Calculated properties

Compound & System & Theory & Remark & Result \\
\hline
disordered RuO$_{2}$ layer on Ru(0001), with 3.8 OH per nm² (a model of ruthenium's native oxide) & reaction C2H3O2* + H2O → AcOH + OH* at a full inhibitor layer of acetic acid (bound by AcOH + OH* → C2H3O2* + H2O; 3.8 per nm²), 1.57 nm² cell & optB88-vdW//r2SCAN+rVV10 & r2SCAN+rVV10 missed its lab check on layers' densities and losses; its electronic state is in doubt; one patch of a glass that a learned potential made; other bonds change too & activation barrier (from the adsorbed state) 1.44 eV; transition-state energy (relative to the separated reactants) 0.28 eV; reaction energy (from the separated reactants to the separated products) 1.00 eV \\
bare Cu(111) & reaction Ru(EtCp)2 → Ru(EtCp)* + EtCp* (Ru(EtCp)2 = bis(ethylcyclopentadienyl)ruthenium) at a full inhibitor layer of butylsilane (bound by SiH3(nBu) → SiC4H11* + ½ H2; 6.1 per nm²), less one molecule per cell,, 1.48 nm² cell, gas at 10 Pa & transition-state theory on r2SCAN+rVV10 & not checked against measurements; a surface atom is drawn up, over an unknown barrier; from a constrained structure, not a true saddle; its electronic state is in doubt; with estimated vibrations & log10 of the prefactor of the reaction from the adsorbed state in s⁻¹ (250 °C) 13.9; log10 of the rate constant of the reaction from the adsorbed state in s⁻¹ (250 °C) -37.9 \\
bare cobalt(0001) & reaction [C4H7O]* + Ru(tmm)(CO)3 → [C4H7O]Ru(tmm)(CO)2* + CO (Ru(tmm)(CO)3 = tricarbonyl(trimethylenemethane)ruthenium) at a full inhibitor layer of butanal (bound by butanal → C4H7O* + ½ H2; 6.1 per nm²), less one molecule per cell,, 1.47 nm² cell, gas at 10 Pa & transition-state theory on r2SCAN+rVV10 & not checked against measurements; a structure isn't fully relaxed; from a constrained structure, not a true saddle; the reference layer relaxed to a lower form; with estimated vibrations & log10 of the prefactor of the reaction from the adsorbed state in s⁻¹ (250 °C) 12.5; log10 of the rate constant of the reaction from the adsorbed state in s⁻¹ (250 °C) -29.1 \\
amorphous MoO3 with 4.1 OH per nm² (a model of molybdenum's native oxide) & (1,3-cyclohexadiene)(p-cymene)ruthenium adsorbed, 1.46 nm² cell & transition-state theory on r2SCAN+rVV10 & not checked against measurements; one patch of a glass that a learned potential made & Arrhenius activation energy of molecular desorption (250 °C) 1.78 eV; log10 of the prefactor of molecular desorption in s⁻¹ (250 °C) 18.7; log10 of the rate constant of molecular desorption in s⁻¹ (150 °C) -2.5; log10 of the rate constant of molecular desorption in s⁻¹ (250 °C) 1.6; log10 of the rate constant of molecular desorption in s⁻¹ (350 °C) 4.3; log10 of the rate constant of molecular desorption in s⁻¹ (450 °C) 6.3 \\
SiC (4H polytype, (0001) surface, one H bound to each top Si) & (1-ethyl-1,4-cyclohexadiene)(ethylbenzene)ruthenium adsorbed, 0.98 nm² cell & r2SCAN+rVV10 & crowded by its periodic images; on the hexagonally stacked one of this polytype's two terraces & shortest distance from the molecule's H to the surface's H 2.14 Å; elongation of the molecule's most stretched Ru-C bond on adsorption 3 %; net Bader charge of the adsorbed molecule -0.02 e \\
bare tungsten(110) & reaction Hf(MeCp)2Me(OMe) → Hf(MeCp)2(OMe)* + Me* (Hf(MeCp)2Me(OMe) = methoxo(methyl)bis(methylcyclopentadienyl)hafnium) at a full inhibitor layer of aniline (bound by aniline → C6H6N* + ½ H2; 2.7 per nm²), less one molecule per cell,, 1.48 nm² cell & r2SCAN+rVV10 & an unconfirmed saddle & Bader charge of the reacting W atom at the transition state 0.32 e; Bader charge of the reacting Hf atom at the transition state 2.13 e; Bader charge of the reacting C atom at the transition state -0.62 e \\
methylated amorphous SiO$_{2}$ as a model for SiOCH, with 2.8 Si–CH$_{3}$ nm⁻² and 1.4 OH nm⁻² & reaction CoCp(CO)2 → Co(C5H5)(CO)* + CO (CoCp(CO)2 = dicarbonyl(cyclopentadienyl)cobalt) at a full inhibitor layer of acetic acid (bound by AcOH + OH* → C2H3O2* + H2O; 0.7 per nm²), 1.45 nm² cell, gas at 10 Pa & transition-state theory on HSE06-D3(BJ)//r2SCAN+rVV10 & not checked against measurements; its electronic state is in doubt; one patch of a glass that a learned potential made; the slab may have a lower form; with estimated vibrations & Arrhenius activation energy of the reaction from the adsorbed state (250 °C) 1.80 eV; log10 of the rate constant of the reaction from the adsorbed state in s⁻¹ (250 °C) -4.8; log10 of the reverse rate constant in s⁻¹ (250 °C) 12.2; log10 of the reaction probability per collision (250 °C) -15.8 \\
amorphous Al2O3 with 7.2 F per nm² & reaction [C6H6N]H* + Ru(EtCp)2 → [C6H6N]Ru(EtCp)* + EtCpH (Ru(EtCp)2 = bis(ethylcyclopentadienyl)ruthenium) at a full inhibitor layer of aniline (bound by aniline → aniline*; 0.9 per nm²), 1.11 nm² cell & ωB97M-V//r2SCAN+rVV10 & not checked against measurements; an unconfirmed saddle; one patch of a glass that a learned potential made; the slab has a lower form & transition-state energy (relative to the separated reactants) 1.25 eV; activation barrier (from the adsorbed state) 2.23 eV \\
NH$_{2}$/NH-terminated amorphous Si$_{3}$N$_{4}$ (4.3 NH$_{2}$/nm², 4.3 NH/nm²) & reaction N-H* + Ru(tmm)(CO)3 → N-Ru(CO)3(tmm·H)* (Ru(tmm)(CO)3 = tricarbonyl(trimethylenemethane)ruthenium) at a full inhibitor layer of pinacolborane (bound by HBpin + H* → BC6H12O2* + H2; 1.7 per nm²), 1.16 nm² cell & r2SCAN+rVV10 & not checked against measurements; its edge-sharing tetrahedra may be unusually reactive; one patch of a glass that a learned potential made; the slab has a lower form & transition-state energy (relative to the separated reactants) 0.73 eV; activation barrier (from the adsorbed state) 1.29 eV; shift of the transition-state energy by the inhibitor (inhibited less uninhibited surface, each at its best site) 0.36 eV; reaction energy (from the separated reactants to the adsorbed products) 0.26 eV \\
bare ruthenium(0001) & bis(cyclopentadienyl)dimethylhafnium adsorbed on a full inhibitor layer of butanal (bound by butanal → C4H7O* + ½ H2; 3.8 per nm²), less one molecule per cell,, 1.57 nm² cell, gas at 10 Pa & transition-state theory on optB88-vdW//r2SCAN+rVV10 & not checked against measurements; the inhibitors move aside, over an unknown barrier; with estimated vibrations & log10 of the equilibrium fractional coverage by the intact molecule, ignoring reactions (250 °C) -4.5 \\
germanium (100) surface, 2×1 dimer reconstruction, with one hydrogen atom on each dimer atom & reaction Ge-H* + HfCl4 → Ge-Cl* + HfHCl3, 1.28 nm² cell, gas at 10 Pa & transition-state theory on ωB97M-V//r2SCAN+rVV10 & r2SCAN+rVV10 missed its lab check on sticking probabilities & log10 of the net rate per site in s⁻¹, ignoring competing reactions (150 °C) -9.8; log10 of the net rate per site in s⁻¹, ignoring competing reactions (250 °C) -7.8; log10 of the net rate per site in s⁻¹, ignoring competing reactions (350 °C) -6.5; log10 of the net rate per site in s⁻¹, ignoring competing reactions (450 °C) -5.6 \\
clean TiN (100) facet & reaction [CH2O3S]H* + RuO4 → [CH2O3S]ORuO2(OH)* at a full inhibitor layer of methanesulfonic acid (bound by MeSO3H → CH3SO3* + ½ H2; 5.6 per nm²), 1.78 nm² cell, gas at 10 Pa & transition-state theory on r2SCAN+rVV10 & not checked against measurements; an unconfirmed saddle; its electronic state is in doubt; the adsorbed precursor is ionized, so this holds only at about one per cell; with estimated vibrations & log10 of the net rate per site in s⁻¹, ignoring competing reactions (150 °C) -11.8; log10 of the net rate per site in s⁻¹, ignoring competing reactions (250 °C) -9.7; log10 of the net rate per site in s⁻¹, ignoring competing reactions (350 °C) -8.2 \\